Relaxed structures from a DFT study of the etch step (*O)3Si(OSi(CH3)3) + H2O(g) → (*O)3Si(OH) + Si(CH3)3(OH)(g) (H2O replacing OSi(CH3)3) on amorphous SiO2 with 2.1 OSiMe3 and 2.1 OH per nm²

They can include metastable forms, forms that only their symmetry keeps from distorting, and reference structures, such as a clean host or a free molecule. Many lattices were held, and may come from another functional. Learned potentials proposed many of the starting structures, and made any amorphous part.

A slab (9 C, 38 H, 61 O and 32 Si atoms), relaxed in r2SCAN+rVV10 with the first 34 atoms held:
140
Lattice="12.0481 0 0 -0.1842 12.0409 0 0 0 30" pbc="T T F"
H 6.495 8.504 6
H 1.397 2.37 6.221
H 5.891 4.253 6.189
H 11.44 11.547 6.235
O 0.269 11.591 6.618
O 0.771 2.226 6.933
O 8.161 3.645 7.092
H 10.633 4.226 7.212
Si 6.606 3.958 7.436
Si 6.571 8.685 7.449
Si 0.771 0.764 7.654
O 7.192 10.182 7.744
H 2.94 4.14 7.884
Si 9.444 3.98 8.027
O 5.941 2.668 8.148
O 7.549 7.546 8.092
O 5.076 8.57 8.086
O 2.237 0.405 8.21
O 6.488 5.182 8.481
O 9.145 0.083 8.704
O 11.695 0.874 8.784
O 9.067 5.368 8.81
O 3.884 10.753 8.875
O 9.703 2.679 8.951
Si 7.654 6.183 8.968
Si 7.948 10.878 9.001
Si 3.326 0.06 9.346
Si 10.2 1.178 9.301
Si 4.285 9.267 9.312
O 8.806 9.659 9.647
O 2.968 8.441 9.835
O 6.863 11.426 10.101
O 5.329 9.28 10.562
O 2.308 11.819 10.685
Si 3.012 4.295 9.334
O 2.982 5.89 9.471
O 4.471 1.168 9.665
Si 5.367 2.52 9.669
O 4.39 3.757 9.988
O 1.817 3.577 10.165
O 7.357 6.401 10.552
Si 2.836 7.023 10.584
O 6.546 2.638 10.798
O 10.334 1.06 10.898
Si 9.2 9.487 11.221
O 1.395 6.795 11.305
O 11.737 3.241 11.547
O 10.676 10.031 11.527
O 4.13 7.023 11.576
Si 1.305 3.302 11.681
O 9.022 7.971 11.714
Si 7.098 11.489 11.7
O 9.075 3.156 11.804
Si 10.478 2.308 11.924
Si 4.966 8.392 11.905
Si 7.611 2.443 12.009
Si 7.68 7.089 11.98
Si 2.022 0.279 12.146
O 7.934 0.866 12.062
O 8.177 10.372 12.106
O 1.971 1.914 12.237
O 0.347 11.79 12.4
O 6.418 8.002 12.463
O 1.667 4.571 12.657
O 5.832 11.307 12.687
Si 1.154 6.121 12.773
Si 11.426 10.59 12.844
O 3.977 9.238 12.858
O 7.965 6.118 13.238
O 2.792 11.613 13.257
O 10.799 1.735 13.383
O 11.69 6.149 13.393
O 0.246 9.328 13.365
O 7.141 2.833 13.508
O 1.957 7.168 13.738
H 9.389 4.152 13.764
Si 3.395 10.269 13.955
O 10.393 11.221 13.956
Si 5.941 11.35 14.334
Si 1.183 8.466 14.375
Si 10.313 0.715 14.53
H 8.079 10.728 14.581
O 9.478 3.777 14.651
O 6.184 0.827 14.822
O 8.737 0.968 14.802
Si 7.4 1.909 14.85
Si 8.14 6.645 14.809
Si 11.213 6.612 14.907
O 9.705 7.147 14.869
O 2.304 9.504 14.89
O 7.195 10.45 14.855
O 4.6 10.696 14.931
H 10.321 4.097 15.019
H 7.21 8.751 15.011
H 4.35 3.19 15.159
O 7.143 7.81 15.247
H 1.902 0.168 15.367
O 0.154 7.809 15.443
H 5.024 4.793 15.512
H 8.228 4.614 15.627
O 11.128 0.952 15.885
O 11.382 5.341 15.89
O 7.816 5.468 15.851
C 4.626 3.88 15.964
O 7.244 2.742 16.204
H 11.35 9.964 16.233
C 1.811 0.443 16.42
H 2.128 1.488 16.508
H 3.71 4.143 16.504
Si 0.065 0.227 17.015
H 2.336 11.872 16.984
H 4.872 0.841 17.103
Si 5.878 3.117 17.11
C 11.406 10.495 17.184
H 10.268 2.95 17.353
H 1.392 3.834 17.511
Si 11.361 5.175 17.566
H 10.414 10.438 17.645
H 9.112 4.233 17.725
H 1.739 5.541 17.806
H 0.052 9.945 17.828
C 5.229 1.54 17.862
C 10.115 3.858 17.942
C 1.051 4.724 18.049
H 9.842 7.077 17.989
H 6.791 5.203 18.077
H 11.53 7.601 18.075
C 10.843 6.79 18.325
H 6.005 1.039 18.45
H 4.394 1.758 18.538
C 6.372 4.276 18.472
C 11.901 1.044 18.67
H 0.188 2.083 18.683
H 10.862 1.016 19.009
H 10.146 3.579 19
H 7.105 3.816 19.141
H 1.136 4.522 19.121
H 5.49 4.523 19.072
H 0.454 0.493 19.401
H 10.81 6.7 19.416

A slab (9 C, 38 H, 61 O and 32 Si atoms), relaxed in r2SCAN+rVV10 with the first 34 atoms held:
140
Lattice="12.0481 0 0 -0.1842 12.0409 0 0 0 30" pbc="T T F"
H 6.495 8.504 6
H 1.397 2.37 6.221
H 5.891 4.253 6.189
H 11.44 11.547 6.235
O 0.269 11.591 6.618
O 0.771 2.226 6.933
O 8.161 3.645 7.092
H 10.633 4.226 7.212
Si 6.606 3.958 7.436
Si 6.571 8.685 7.449
Si 0.771 0.764 7.654
O 7.192 10.182 7.744
H 2.94 4.14 7.884
Si 9.444 3.98 8.027
O 5.941 2.668 8.148
O 7.549 7.546 8.092
O 5.076 8.57 8.086
O 2.237 0.405 8.21
O 6.488 5.182 8.481
O 9.145 0.083 8.704
O 11.695 0.874 8.784
O 9.067 5.368 8.81
O 3.884 10.753 8.875
O 9.703 2.679 8.951
Si 7.654 6.183 8.968
Si 7.948 10.878 9.001
Si 3.326 0.06 9.346
Si 10.2 1.178 9.301
Si 4.285 9.267 9.312
O 8.806 9.659 9.647
O 2.968 8.441 9.835
O 6.863 11.426 10.101
O 5.329 9.28 10.562
O 2.308 11.819 10.685
Si 3.018 4.295 9.329
O 3.024 5.892 9.455
O 4.473 1.161 9.662
Si 5.365 2.513 9.666
O 4.385 3.745 9.994
O 1.807 3.596 10.154
O 7.302 6.435 10.525
Si 2.857 7.018 10.57
O 6.536 2.612 10.799
O 10.348 1.095 10.905
Si 9.194 9.471 11.216
O 1.414 6.781 11.273
O 10.674 10.009 11.508
O 11.739 3.274 11.561
O 4.139 7.028 11.579
Si 1.308 3.316 11.673
O 9.001 7.956 11.709
Si 7.104 11.484 11.705
O 9.045 3.176 11.772
Si 10.458 2.362 11.923
Si 4.966 8.399 11.913
Si 7.613 2.432 11.998
Si 7.656 7.077 11.958
Si 2.004 0.284 12.138
O 7.955 0.854 12.068
O 8.167 10.349 12.105
O 1.964 1.918 12.215
O 0.323 11.804 12.387
O 6.408 7.986 12.509
O 1.719 4.575 12.643
Si 1.192 6.122 12.747
O 5.851 11.306 12.715
Si 11.399 10.602 12.826
O 3.973 9.256 12.854
O 7.948 5.994 13.107
O 11.732 6.136 13.345
O 2.759 11.627 13.269
O 10.715 1.839 13.419
O 0.207 9.349 13.387
O 7.112 2.778 13.503
O 1.966 7.199 13.704
O 10.317 11.256 13.869
Si 3.365 10.277 13.953
Si 1.159 8.467 14.365
Si 5.948 11.26 14.364
Si 10.304 0.722 14.514
H 8.005 10.351 14.504
Si 8.33 6.268 14.677
O 9.715 7.127 14.69
Si 7.357 1.867 14.845
H 4.407 3.571 14.841
Si 11.223 6.582 14.848
O 6.22 0.727 14.912
O 8.759 1.053 14.892
O 2.278 9.506 14.883
O 7.116 10.253 14.868
O 4.561 10.689 14.942
H 2.001 1.869 14.962
H 5.33 5.07 15.058
H 6.965 7.971 15.223
H 0.963 3.267 15.307
O 8.709 4.87 15.39
O 7.146 7.048 15.448
O 0.149 7.767 15.424
C 4.765 4.293 15.582
H 8.07 4.196 15.703
O 11.201 0.827 15.816
C 1.511 2.435 15.76
H 10.48 4.84 15.892
O 11.316 5.346 15.897
H 3.885 4.776 16.02
O 7.171 2.848 16.114
H 2.3 2.865 16.384
H 10.331 9.423 16.428
H 1.584 11.354 16.601
Si 0.388 1.363 16.78
Si 5.801 3.481 16.896
H 8.618 9.397 16.876
H 4.517 1.361 16.989
C 9.634 9.516 17.266
C 1.086 11.897 17.41
H 10.558 6.304 17.541
H 7.049 5.492 17.648
C 4.907 2.076 17.718
H 9.72 10.534 17.662
H 11.145 3.213 17.801
H 0.386 11.204 17.887
O 9.809 6.705 17.998
H 2.036 0.12 18.147
C 6.466 4.697 18.124
C 11.671 2.328 18.171
H 4.063 2.456 18.305
H 5.567 1.535 18.403
H 0.4 8.386 18.454
Si 9.977 8.242 18.59
H 10.953 1.718 18.727
H 5.644 5.173 18.667
H 0.385 2.675 18.875
H 7.111 4.206 18.859
C 11.707 8.471 19.255
H 7.709 8.122 19.536
H 11.835 9.455 19.718
C 8.696 8.381 19.931
H -0.108 7.715 20.012
H 8.636 9.396 20.336
H 8.911 7.699 20.759

A slab (9 C, 38 H, 61 O and 32 Si atoms), relaxed in r2SCAN+rVV10 with the first 34 atoms held:
140
Lattice="12.0481 0 0 -0.1842 12.0409 0 0 0 30" pbc="T T F"
H 6.495 8.504 6
H 1.397 2.37 6.221
H 5.891 4.253 6.189
H 11.44 11.547 6.235
O 0.269 11.591 6.618
O 0.771 2.226 6.933
O 8.161 3.645 7.092
H 10.633 4.226 7.212
Si 6.606 3.958 7.436
Si 6.571 8.685 7.449
Si 0.771 0.764 7.654
O 7.192 10.182 7.744
H 2.94 4.14 7.884
Si 9.444 3.98 8.027
O 5.941 2.668 8.148
O 7.549 7.546 8.092
O 5.076 8.57 8.086
O 2.237 0.405 8.21
O 6.488 5.182 8.481
O 9.145 0.083 8.704
O 11.695 0.874 8.784
O 9.067 5.368 8.81
O 3.884 10.753 8.875
O 9.703 2.679 8.951
Si 7.654 6.183 8.968
Si 7.948 10.878 9.001
Si 3.326 0.06 9.346
Si 10.2 1.178 9.301
Si 4.285 9.267 9.312
O 8.806 9.659 9.647
O 2.968 8.441 9.835
O 6.863 11.426 10.101
O 5.329 9.28 10.562
O 2.308 11.819 10.685
Si 3.022 4.311 9.325
O 3.048 5.908 9.438
O 4.476 1.159 9.657
Si 5.362 2.513 9.665
O 4.378 3.74 9.995
O 1.792 3.65 10.15
O 7.326 6.442 10.529
Si 2.862 7.016 10.57
O 6.537 2.611 10.793
O 10.341 1.098 10.908
Si 9.209 9.485 11.212
O 1.421 6.747 11.272
O 10.68 10.056 11.487
O 11.739 3.269 11.557
O 4.148 7.022 11.575
Si 1.309 3.324 11.663
O 9.026 7.973 11.716
Si 7.103 11.482 11.701
O 9.041 3.174 11.772
Si 10.456 2.366 11.926
Si 4.975 8.394 11.91
Si 7.607 2.435 11.999
Si 7.681 7.088 11.962
Si 2.024 0.303 12.143
O 7.941 0.854 12.083
O 8.178 10.358 12.107
O 1.999 1.936 12.167
O 0.33 11.853 12.397
O 6.423 7.992 12.499
O 1.703 4.561 12.677
O 5.848 11.268 12.695
Si 1.176 6.115 12.757
O 3.973 9.241 12.848
Si 11.404 10.646 12.808
O 7.984 6.02 13.118
O 2.785 11.623 13.251
O 10.713 1.86 13.432
O 11.721 6.119 13.373
O 0.214 9.388 13.351
O 7.098 2.789 13.496
O 1.946 7.209 13.696
Si 3.374 10.275 13.942
O 10.308 11.287 13.855
Si 1.145 8.492 14.339
H 7.983 10.279 14.327
Si 5.957 11.229 14.343
Si 10.279 0.747 14.515
H 4.314 3.324 14.562
Si 8.309 6.266 14.708
Si 7.319 1.877 14.84
H 1.663 3.017 14.777
H 5.091 4.902 14.817
O 9.732 7.059 14.809
O 7.16 10.252 14.835
O 6.223 0.7 14.866
O 8.751 1.11 14.929
Si 11.257 6.553 14.899
O 2.277 9.511 14.864
O 4.58 10.655 14.936
O 1.713 2.157 15.209
H 7.021 8.063 15.203
H 0.791 1.892 15.345
C 4.552 4.087 15.311
O 8.56 4.875 15.449
O 7.142 7.129 15.425
O 0.121 7.833 15.399
H 7.886 4.235 15.739
H 3.602 4.489 15.68
O 11.215 0.855 15.819
O 11.518 5.342 15.911
O 7.01 2.825 16.11
H 10.647 9.738 16.223
H 1.445 11.113 16.422
H 4.298 1.222 16.736
Si 5.521 3.368 16.727
H 9.235 10.604 16.853
C 10.296 10.391 17.027
Si 11.29 11.954 17.192
C 1.065 11.647 17.295
H 1.8 0.549 17.368
H 1.187 3.299 17.367
H 9.892 3.283 17.438
C 4.624 1.938 17.495
H 6.496 5.508 17.504
Si 11.55 5.12 17.564
H 1.945 4.853 17.71
C 1.084 4.22 17.949
H 3.728 2.307 18.005
C 5.98 4.664 17.972
H 9.153 4.789 17.975
H 10.362 9.82 17.959
C 10.043 4.163 18.069
H 10.631 7.348 18.126
H 5.242 1.413 18.229
H 0.349 7.391 18.155
H 1.304 11.046 18.179
C 11.525 6.783 18.408
H 5.081 5.058 18.457
H 9.846 1.112 18.644
C 10.91 0.861 18.685
H 11.472 1.79 18.807
H 6.627 4.252 18.752
H 1.146 3.967 19.012
H 10.121 3.83 19.109
H 11.502 6.652 19.495
H 11.076 0.251 19.58

A slab (9 C, 38 H, 61 O and 32 Si atoms), relaxed in r2SCAN+rVV10 with the first 34 atoms held:
140
Lattice="12.0481 0 0 -0.1842 12.0409 0 0 0 30" pbc="T T F"
H 6.495 8.504 6
H 1.397 2.37 6.221
H 5.891 4.253 6.189
H 11.44 11.547 6.235
O 0.269 11.591 6.618
O 0.771 2.226 6.933
O 8.161 3.645 7.092
H 10.633 4.226 7.212
Si 6.606 3.958 7.436
Si 6.571 8.685 7.449
Si 0.771 0.764 7.654
O 7.192 10.182 7.744
H 2.94 4.14 7.884
Si 9.444 3.98 8.027
O 5.941 2.668 8.148
O 7.549 7.546 8.092
O 5.076 8.57 8.086
O 2.237 0.405 8.21
O 6.488 5.182 8.481
O 9.145 0.083 8.704
O 11.695 0.874 8.784
O 9.067 5.368 8.81
O 3.884 10.753 8.875
O 9.703 2.679 8.951
Si 7.654 6.183 8.968
Si 7.948 10.878 9.001
Si 3.326 0.06 9.346
Si 10.2 1.178 9.301
Si 4.285 9.267 9.312
O 8.806 9.659 9.647
O 2.968 8.441 9.835
O 6.863 11.426 10.101
O 5.329 9.28 10.562
O 2.308 11.819 10.685
Si 3.014 4.293 9.33
O 3.03 5.891 9.441
O 4.477 1.159 9.661
Si 5.365 2.514 9.667
O 4.381 3.741 9.995
O 1.801 3.599 10.158
O 7.318 6.428 10.533
Si 2.86 7.013 10.56
O 6.542 2.626 10.795
O 10.335 1.088 10.909
O 1.414 6.778 11.249
Si 9.199 9.469 11.213
O 10.685 10.003 11.472
O 11.738 3.244 11.577
O 4.145 7.019 11.566
Si 1.306 3.311 11.68
O 8.999 7.96 11.724
Si 7.099 11.48 11.7
O 9.051 3.161 11.806
Si 10.46 2.336 11.95
Si 4.959 8.396 11.908
Si 7.605 2.437 12.005
Si 7.653 7.079 11.969
Si 2.011 0.288 12.142
O 7.929 0.856 12.07
O 8.179 10.359 12.105
O 1.981 1.922 12.223
O 0.321 11.82 12.363
O 6.405 7.997 12.501
O 1.697 4.581 12.643
Si 1.167 6.13 12.721
O 5.84 11.275 12.694
O 3.951 9.244 12.84
Si 11.417 10.598 12.785
O 7.928 6.02 13.151
O 11.696 6.186 13.277
O 0.249 9.358 13.328
O 2.757 11.616 13.271
O 10.726 1.806 13.45
O 7.091 2.788 13.507
O 1.958 7.183 13.692
O 10.316 11.224 13.825
Si 3.354 10.261 13.951
Si 1.155 8.462 14.338
H 7.975 10.331 14.331
Si 5.933 11.242 14.341
Si 10.262 0.669 14.501
Si 8.272 6.359 14.719
O 8.703 0.991 14.818
Si 7.322 1.839 14.825
Si 11.241 6.548 14.828
O 9.728 7.081 14.756
O 7.147 10.273 14.829
O 6.17 0.715 14.874
O 2.27 9.493 14.884
O 4.567 10.645 14.934
H 7.059 8.245 15.125
H 2.047 3.77 15.265
O 7.173 7.326 15.409
O 0.122 7.792 15.38
H 0.835 2.527 15.634
H 4.565 4.209 15.579
O 8.456 5.037 15.609
H 7.861 4.272 15.691
O 11.467 5.265 15.739
O 11.08 0.727 15.874
O 7.179 2.772 16.126
C 1.452 3.321 16.068
H 10.876 9.649 16.176
H 5.57 5.437 16.37
C 4.988 4.525 16.539
H 9.227 10.136 16.59
H 4.388 1.353 16.809
H 2.149 2.854 16.773
Si 0.391 4.599 16.91
C 10.269 10.153 16.929
H 2.145 6.366 16.985
H 4.149 4.786 17.191
Si 6.015 3.171 17.287
H 9.254 5.875 17.294
H 1.205 11.492 17.336
Si 10.817 11.892 17.301
H 10.54 3.236 17.63
C 4.993 1.666 17.664
C 1.425 5.936 17.688
H 8.872 7.29 17.68
H 10.324 9.546 17.84
H 8.811 0.832 17.86
H 5.616 0.816 17.959
O 9.442 6.563 17.951
H 0.783 6.745 18.05
C 0.481 11.956 18.014
H 0.979 0.95 18.181
C 11.294 3.833 18.151
C 9.719 0.601 18.426
H 4.315 1.881 18.497
H 7.594 4.616 18.535
H 1.984 5.544 18.544
H 10.778 4.602 18.734
H 11.828 3.177 18.845
C 6.975 3.743 18.765
H 10.047 1.514 18.922
H 0.534 11.428 18.971
H 7.633 2.952 19.139
H 9.261 11.917 19.2
H 6.298 4.025 19.578

A slab (9 C, 38 H, 61 O and 32 Si atoms), relaxed in r2SCAN+rVV10 with the first 34 atoms held:
140
Lattice="12.0481 0 0 -0.1842 12.0409 0 0 0 30" pbc="T T F"
H 6.495 8.504 6
H 1.397 2.37 6.221
H 5.891 4.253 6.189
H 11.44 11.547 6.235
O 0.269 11.591 6.618
O 0.771 2.226 6.933
O 8.161 3.645 7.092
H 10.633 4.226 7.212
Si 6.606 3.958 7.436
Si 6.571 8.685 7.449
Si 0.771 0.764 7.654
O 7.192 10.182 7.744
H 2.94 4.14 7.884
Si 9.444 3.98 8.027
O 5.941 2.668 8.148
O 7.549 7.546 8.092
O 5.076 8.57 8.086
O 2.237 0.405 8.21
O 6.488 5.182 8.481
O 9.145 0.083 8.704
O 11.695 0.874 8.784
O 9.067 5.368 8.81
O 3.884 10.753 8.875
O 9.703 2.679 8.951
Si 7.654 6.183 8.968
Si 7.948 10.878 9.001
Si 3.326 0.06 9.346
Si 10.2 1.178 9.301
Si 4.285 9.267 9.312
O 8.806 9.659 9.647
O 2.968 8.441 9.835
O 6.863 11.426 10.101
O 5.329 9.28 10.562
O 2.308 11.819 10.685
Si 3.013 4.298 9.336
O 2.993 5.894 9.473
O 4.475 1.166 9.666
Si 5.372 2.52 9.674
O 4.388 3.752 9.99
O 1.81 3.599 10.174
O 7.354 6.407 10.552
Si 2.844 7.026 10.587
O 6.545 2.644 10.814
O 10.328 1.052 10.897
Si 9.205 9.473 11.211
O 1.407 6.804 11.311
O 10.701 9.99 11.451
O 11.73 3.231 11.555
O 4.135 7.029 11.583
Si 1.296 3.309 11.686
O 9.016 7.966 11.728
Si 7.106 11.484 11.699
O 9.082 3.146 11.826
Si 10.481 2.287 11.934
Si 4.964 8.402 11.911
Si 7.615 2.439 12.025
Si 7.672 7.084 11.989
Si 2.017 0.29 12.141
O 7.936 0.862 12.054
O 8.195 10.373 12.1
O 1.974 1.925 12.232
O 0.332 11.805 12.344
O 6.415 8.008 12.472
O 1.632 4.58 12.672
O 5.843 11.301 12.691
Si 1.133 6.136 12.771
Si 11.454 10.563 12.757
O 3.964 9.253 12.852
O 7.95 6.099 13.236
O 0.331 9.332 13.246
O 11.652 6.217 13.341
O 2.766 11.629 13.271
O 10.816 1.69 13.383
O 7.165 2.803 13.54
H 9.492 4.137 13.784
O 1.935 7.149 13.776
O 10.379 11.138 13.85
Si 3.379 10.283 13.955
Si 1.174 8.488 14.345
Si 5.943 11.323 14.339
Si 10.325 0.61 14.471
H 8.054 10.593 14.485
O 9.584 3.78 14.679
O 8.755 0.886 14.759
Si 8.112 6.572 14.826
O 7.18 10.39 14.844
O 6.203 0.794 14.853
Si 7.438 1.85 14.857
Si 11.215 6.642 14.882
O 9.677 7.061 14.92
O 2.294 9.511 14.891
O 4.587 10.698 14.931
H 10.431 4.104 15.031
H 7.164 8.67 15.035
O 7.11 7.73 15.277
O 0.068 7.922 15.385
H 8.27 4.552 15.651
O 11.178 0.723 15.819
H 4.477 3.579 15.754
O 7.785 5.375 15.842
O 11.559 5.379 15.823
H 1.889 3.461 16.134
O 7.388 2.659 16.229
H 5.295 5.039 16.34
H 10.365 9.731 16.361
H 0.4 2.604 16.544
C 4.902 4.066 16.64
H 2.307 6.382 16.844
C 1.118 3.347 16.902
H 8.945 10.628 16.931
H 1.166 10.875 16.89
C 9.997 10.404 17.141
H 4.917 0.913 17.225
Si 0.305 4.977 17.244
Si 11.021 11.952 17.28
Si 6.236 3.014 17.394
H 4.086 4.221 17.352
H 1.551 0.419 17.64
C 0.752 11.556 17.639
C 1.576 6.27 17.651
H 1.606 2.946 17.796
H 1.126 7.248 17.839
C 5.509 1.407 18.001
H 10.023 9.85 18.086
H 9.486 1.413 18.204
H 10.23 4.199 18.233
H 6.286 0.707 18.324
H 7.594 4.804 18.396
C 10.467 1.06 18.542
C 11.031 4.877 18.544
H 2.127 5.976 18.551
H 0.859 11.076 18.616
H 11.099 1.936 18.708
H 10.579 5.86 18.711
C 7.133 3.885 18.765
H 4.854 1.589 18.859
H 7.913 3.253 19.2
H 10.329 0.559 19.506
H 11.42 4.521 19.502
H 6.438 4.152 19.569

A slab (9 C, 38 H, 61 O and 32 Si atoms), relaxed in r2SCAN+rVV10 with the first 34 atoms held:
140
Lattice="12.0481 0 0 -0.1842 12.0409 0 0 0 30" pbc="T T F"
H 6.495 8.504 6
H 1.397 2.37 6.221
H 5.891 4.253 6.189
H 11.44 11.547 6.235
O 0.269 11.591 6.618
O 0.771 2.226 6.933
O 8.161 3.645 7.092
H 10.633 4.226 7.212
Si 6.606 3.958 7.436
Si 6.571 8.685 7.449
Si 0.771 0.764 7.654
O 7.192 10.182 7.744
H 2.94 4.14 7.884
Si 9.444 3.98 8.027
O 5.941 2.668 8.148
O 7.549 7.546 8.092
O 5.076 8.57 8.086
O 2.237 0.405 8.21
O 6.488 5.182 8.481
O 9.145 0.083 8.704
O 11.695 0.874 8.784
O 9.067 5.368 8.81
O 3.884 10.753 8.875
O 9.703 2.679 8.951
Si 7.654 6.183 8.968
Si 7.948 10.878 9.001
Si 3.326 0.06 9.346
Si 10.2 1.178 9.301
Si 4.285 9.267 9.312
O 8.806 9.659 9.647
O 2.968 8.441 9.835
O 6.863 11.426 10.101
O 5.329 9.28 10.562
O 2.308 11.819 10.685
Si 3.008 4.296 9.33
O 2.985 5.892 9.463
O 4.469 1.167 9.663
Si 5.359 2.521 9.662
O 4.382 3.756 9.988
O 1.808 3.574 10.152
O 7.319 6.434 10.528
Si 2.836 7.02 10.581
O 6.541 2.633 10.779
O 10.337 1.094 10.908
Si 9.198 9.49 11.222
O 1.396 6.778 11.299
O 10.667 10.045 11.541
O 11.747 3.251 11.562
O 4.136 7.018 11.569
Si 1.316 3.301 11.675
O 9.011 7.974 11.711
Si 7.096 11.493 11.702
O 9.049 3.177 11.78
Si 10.458 2.357 11.931
Si 4.97 8.386 11.901
Si 7.605 2.452 11.986
Si 7.669 7.087 11.958
Si 2.015 0.28 12.144
O 7.93 0.872 12.065
O 8.173 10.373 12.111
O 1.993 1.917 12.228
O 0.318 11.846 12.391
O 6.415 7.993 12.493
O 1.715 4.562 12.644
O 5.84 11.295 12.698
Si 1.169 6.1 12.77
O 3.977 9.247 12.831
Si 11.411 10.637 12.849
O 7.959 6.025 13.124
O 2.753 11.597 13.273
O 10.719 1.848 13.436
O 11.724 6.084 13.412
O 0.263 9.397 13.37
O 7.074 2.82 13.475
O 1.949 7.172 13.72
Si 3.383 10.249 13.947
O 10.362 11.294 13.938
Si 5.944 11.269 14.348
Si 1.167 8.468 14.356
H 8.018 10.41 14.449
Si 10.252 0.767 14.54
H 4.32 3.493 14.657
Si 8.286 6.36 14.698
O 9.716 7.142 14.743
O 8.687 1.079 14.83
Si 7.287 1.893 14.81
H 1.582 2.195 14.837
O 6.154 0.752 14.853
Si 11.221 6.588 14.904
O 2.34 9.434 14.877
O 7.149 10.307 14.855
O 4.579 10.664 14.935
H 5.188 5.008 14.961
H 7.039 8.201 15.162
C 4.615 4.204 15.435
O 7.134 7.264 15.382
O 0.119 7.838 15.408
H 1.12 11.343 15.42
O 8.519 5.009 15.519
H 7.875 4.301 15.682
H 0.728 3.412 15.791
H 3.699 4.653 15.833
C 1.321 2.495 15.858
O 10.979 0.959 15.953
O 11.368 5.418 15.988
O 7.054 2.856 16.091
H 2.257 2.729 16.371
C 1.085 11.556 16.489
Si 0.407 1.129 16.721
H 4.379 1.248 16.802
Si 5.602 3.404 16.793
H 2.117 11.556 16.852
H 0.557 10.728 16.972
H 9.29 0.679 17.42
H 10.147 3.161 17.438
C 4.757 1.939 17.56
Si 11.121 5.429 17.642
H 6.657 5.482 17.634
H 9.392 7.213 17.676
H 8.275 1.742 17.756
H 8.942 4.358 17.911
H 11.007 7.9 17.915
O 8.534 0.845 17.996
C 9.97 4.033 18.072
H 1.27 4.341 18.081
C 6.101 4.648 18.073
H 5.454 1.384 18.197
H 3.917 2.263 18.183
H 1.384 6.104 18.156
C 10.363 7.05 18.156
C 0.757 5.245 18.42
C 0.125 1.426 18.532
H 5.205 5.065 18.544
H 11.971 2.464 18.79
H 11.339 0.822 18.902
H 6.71 4.198 18.863
H 1.023 1.114 19.077
H 10.073 3.72 19.115
H 10.195 7.055 19.238
H 0.69 5.204 19.511

A slab (6 C, 28 H, 60 O and 31 Si atoms), relaxed in r2SCAN+rVV10 with the first 34 atoms held:
125
Lattice="12.0481 0 0 -0.1842 12.0409 0 0 0 30" pbc="T T F"
H 6.495 8.504 6
H 1.397 2.37 6.221
H 5.891 4.253 6.189
H 11.44 11.547 6.235
O 0.269 11.591 6.618
O 0.771 2.226 6.933
O 8.161 3.645 7.092
H 10.633 4.226 7.212
Si 6.606 3.958 7.436
Si 6.571 8.685 7.449
Si 0.771 0.764 7.654
O 7.192 10.182 7.744
H 2.94 4.14 7.884
Si 9.444 3.98 8.027
O 5.941 2.668 8.148
O 7.549 7.546 8.092
O 5.076 8.57 8.086
O 2.237 0.405 8.21
O 6.488 5.182 8.481
O 9.145 0.083 8.704
O 11.695 0.874 8.784
O 9.067 5.368 8.81
O 3.884 10.753 8.875
O 9.703 2.679 8.951
Si 7.654 6.183 8.968
Si 7.948 10.878 9.001
Si 3.326 0.06 9.346
Si 10.2 1.178 9.301
Si 4.285 9.267 9.312
O 8.806 9.659 9.647
O 2.968 8.441 9.835
O 6.863 11.426 10.101
O 5.329 9.28 10.562
O 2.308 11.819 10.685
Si 3.018 4.299 9.33
O 3.022 5.895 9.456
O 4.472 1.162 9.66
Si 5.363 2.514 9.664
O 4.387 3.747 9.992
O 1.81 3.599 10.155
O 7.312 6.429 10.53
Si 2.851 7.019 10.573
O 6.538 2.609 10.792
O 10.345 1.094 10.905
Si 9.198 9.472 11.216
O 1.406 6.784 11.272
O 11.736 3.275 11.549
O 10.674 10.017 11.506
O 4.136 7.028 11.579
Si 1.305 3.323 11.674
O 9.004 7.958 11.712
Si 7.103 11.483 11.703
O 9.044 3.177 11.76
Si 10.458 2.365 11.917
Si 4.963 8.399 11.913
Si 7.614 2.433 11.991
Si 7.659 7.078 11.962
Si 2.004 0.288 12.139
O 7.951 0.854 12.073
O 8.168 10.35 12.106
O 1.964 1.924 12.214
O 0.322 11.813 12.388
O 6.408 7.987 12.503
O 1.701 4.585 12.646
Si 1.174 6.134 12.75
O 5.848 11.295 12.705
Si 11.395 10.612 12.827
O 3.97 9.259 12.851
O 7.95 6.01 13.129
O 11.716 6.16 13.35
O 2.76 11.63 13.269
O 10.715 1.852 13.416
O 0.201 9.362 13.393
O 7.115 2.79 13.492
O 1.959 7.209 13.701
O 10.304 11.273 13.859
Si 3.363 10.278 13.953
Si 1.15 8.473 14.371
H 7.992 10.324 14.407
Si 5.951 11.253 14.353
Si 10.303 0.738 14.512
H 4.377 3.573 14.669
Si 8.305 6.321 14.699
O 9.707 7.147 14.736
Si 7.351 1.877 14.834
O 7.136 10.258 14.85
O 6.228 0.724 14.887
O 8.765 1.091 14.905
H 5.314 5.053 14.939
Si 11.217 6.583 14.871
O 2.275 9.512 14.884
O 4.566 10.687 14.939
H 1.982 1.988 14.954
H 0.835 3.316 15.235
H 6.994 8.084 15.224
C 4.712 4.283 15.432
O 7.128 7.148 15.431
O 0.148 7.772 15.431
O 8.625 4.949 15.489
C 1.436 2.543 15.723
H 7.982 4.247 15.715
O 11.212 0.823 15.807
H 3.822 4.778 15.832
O 11.309 5.325 15.876
H 10.447 4.881 15.969
O 7.108 2.861 16.094
H 2.176 3.053 16.346
H 1.599 11.446 16.602
H 4.381 1.333 16.767
Si 0.371 1.434 16.765
Si 5.674 3.451 16.788
C 1.14 12.018 17.414
C 4.754 2.019 17.532
H 6.735 5.521 17.626
H 11.079 3.259 17.771
H 0.489 11.338 17.971
H 2.128 0.296 18.084
H 3.898 2.382 18.109
C 11.614 2.382 18.146
C 6.227 4.663 18.076
H 5.394 1.45 18.213
H 5.364 5.047 18.628
H 10.904 1.755 18.693
H 6.905 4.199 18.797
H 0.314 2.74 18.861
